| Crystal | Symmetry | Functional | AFM transition temperature T_N from linear-response Jij [K] |
|---|---|---|---|
| RbNiFeF6 | Pmmm, No. 47 | r²SCAN linear response, Monte Carlo | 329 |